Within r²SCAN, Ra$_{2}$Sc$_{2}$O$_{5}$ in Ima2 is found to have a calculated band-gap energy of 2.70 eV.
Within the study of adsorption in BEEF-vdW (on RPBE's structures), the (010) surface of Ir4In3GaB2 in C2 is found to have a BEEF-vdW error estimate for E$_{ads}$(H) of 0.09 eV.
Sc$_{6}$Pt$_{8}$F$_{3}$ in Pm$\bar{3}$m was studied in r2SCAN+rVV10, where its highest magnetic moment on any atom equals 0.07 μB, its net magnetization equals 0.02 T, its absolute spin polarisation at the Fermi level equals 68 % and its ferromagnetic stabilization energy relative to the lowest competing magnetic order equals 1 meV per magnetic atom.
BaPtGa in P213 was studied in r2SCAN+rVV10, where its calculated density equals 8.37 g/cc, its energy relative to competing phases equals -82 meV per atom, its crystal binding energy relative to isolated atoms equals 4.69 eV/atom and its density of states at the Fermi level equals 0.64 per eV per atom.
monoclinic Li$_{3}$BN$_{2}$ was studied in r²SCAN, where its total magnetic moment per atom equals 0.00 μB/atom.
Within r²SCAN, the (101) surface of RaPd2P2 in P4/mmm is found to have a surface formation energy of 0.83 J/m2.
Within our DFT code (LDA, rigid bands), H–Si$_{2}$Ge$_{4}$–H (strain ε = −1.7%, electron density n$_{2D}$ = 1.5×10¹³ cm⁻²) is found to have a bandgap Stark shift of -184 meV.
Within r²SCAN, NdNiIn$_{2}$ in Cmcm (remark: 4f moments left out) is found to have a total magnetic moment per atom of 0.00 μB/atom.
The (110) surface of half-Heusler ZrRhBi was studied in r2SCAN+rVV10, where its E$_{vac}$ − E$_{VBM}$ (semilocal DFT) equals 4.23 eV and its CBM depth below vacuum (semi-local functional) equals 3.08 eV.
YCuSe$_{2}$ in P2$_{1}$/c was studied in r²SCAN, where its average volume per atom equals 21.1 Å^3/atom.
Within r²SCAN, ErCoGe2 in Cmcm (remark: 4f moments left out) is found to have a total magnetic moment per atom of 0.00 μB/atom.
Within r²SCAN, Pb$_{3}$ErRhO$_{6}$ in R$\bar{3}$c is found to have a formation energy from the elements of -1.67 eV/atom.
PtBeSi in Pnma was studied in r²SCAN, where its calculated density equals 10.21 g/cc, its crystal binding energy relative to isolated atoms equals 5.08 eV/atom and its density of states at the Fermi level equals 0.236 per eV per atom.
The (0001) surface of PtIn in P6/mmm was studied in learned potential, on a structure that it relaxed and DFT didn't, where its COOH adsorption energy from relaxation with a machine-learned potential equals -0.41 eV, its HCOO adsorption energy from relaxation with a machine-learned potential equals -0.91 eV and its adsorption energy difference E$_{ads}$(COOH) − E$_{ads}$(HCOO) from MLIP relaxations equals 0.50 eV.
ZnTe:As (N_As = 10^16.75 cm⁻³, T$_{growth}$ = 750 °C, anion share = 0.35) was studied in VASP (PBEsol with hybrid band edges), where its log10 of the free hole concentration p in cm⁻³ equals 16.75, its thermal ionisation energy of the acceptor equals 0.0495 eV, its log10 of the compensating charge density in e/cm³ equals 12.86 and its dopant chemical potential relative to saturation equals -0.858 eV.
AgSe in C2/m was studied in r2SCAN+rVV10, where its average volume per atom equals 21.3 Å^3/atom.